Crystal; Space group; System; Theory; Calculated band gap [eV]
HfTiN; #65; -1.5% uniaxial strain along [100]; r²SCAN; 0.00